r2SCAN+rVV10 run on triclinic C12H20Cl2CuN4O12 (#2) finished: magnetic moment = 0.0 μB per atom